Calculated properties

* tetragonal Nb₃Al₂ [P4/mbm], (1 1 0) slab: DFT (r2SCAN) specific surface energy 2.6 J m⁻²
* orthorhombic TbGeBi [Cmcm], (0 2 1) slab: r2SCAN+rVV10 specific surface energy 0.8 J m⁻²
* monoclinic RuRh₁₆Pt₇ [Cm], (1 1 2̄) slab: DFT (r2SCAN) specific surface energy 2.5 J m⁻²
* rhombohedral FePdF₆ [R3̄], (011̄2) slab: r2SCAN+U specific surface energy 0.5 J m⁻²
* tetragonal Ba₆Ga₂O₈(O₂) [I4/m], (2 1 1) slab: DFT (r2SCAN) specific surface energy 0.7 J m⁻²
* orthorhombic La₄Ge₇ [C222₁], (1 0 0) slab: DFT (r2SCAN) specific surface energy 0.8 J m⁻²
* orthorhombic zinc silicon nitride, (2 1 0) slab: DFT (r2SCAN) specific surface energy 2.2 J m⁻²
* Cu15Si4 [I-43d], (100) surface: DFT (r2SCAN) specific surface energy 1.6 J m⁻²
* tetragonal Ta₃Ru₅B₂ [P4/mbm], (2 1 0) slab: DFT (r2SCAN) specific surface energy 3.2 J m⁻²
* Y4Mg3Zn [P4/mmm], (104) surface: r2SCAN+rVV10 specific surface energy 1.1 J m⁻²
* tetragonal Fe₄CoSiB₂ [I4/mcm], (1 1 4) slab: DFT (r2SCAN) specific surface energy 2.3 J m⁻²
* orthorhombic Sr₂Bi₃ [Pnna], (1 0 1) slab: DFT (r2SCAN) specific surface energy 0.4 J m⁻²
* tetragonal NbXe₈I₇F₅₆ [I4], (1 0 1) slab: r2SCAN+rVV10 specific surface energy 0.1 J m⁻²
* orthorhombic sodium molybdate [Fddd], (1 1 1) slab: DFT (r2SCAN) specific surface energy 0.2 J m⁻²
* triclinic Bi₃Nb₁₂VO₃₆ [P1], (1 0 1̄) slab: DFT (r2SCAN) specific surface energy 0.9 J m⁻²
* rhombohedral La₂Al₁₇ [R3̄m], (011̄1) slab: DFT (r2SCAN) specific surface energy 0.9 J m⁻²
* tetragonal Cu₇PdP₈N₁₆ [I4̄], (1 1 2) slab: DFT (r2SCAN) (remark: may be polar) specific surface energy 1.6 J m⁻²
* orthorhombic silver copper sulfide [Pnma], (1 1 0) slab: DFT (r2SCAN) specific surface energy 0.3 J m⁻²
* tetragonal In₄GeAs₂S [I4̄], (1 0 0) slab: r2SCAN+rVV10 specific surface energy 0.9 J m⁻²
* HgZn2Se3 [Cc], (33-1) surface: r2SCAN+rVV10 specific surface energy 0.5 J m⁻²
* tetragonal MgAl₂SiN₄ [I4̄2m], (1 0 3) slab: DFT (r2SCAN) specific surface energy 2.9 J m⁻²
* orthorhombic YIrCu [Pnma], (2 1 0) slab: r2SCAN+rVV10 specific surface energy 1.6 J m⁻²
* monoclinic lead sesquioxide [P2₁/c], (1 0 0) slab: r2SCAN+rVV10 specific surface energy 0.6 J m⁻²
* tetragonal Hg₃ZnTe₄ [I4̄2m], (1 0 1) slab: r2SCAN+rVV10 specific surface energy 0.4 J m⁻²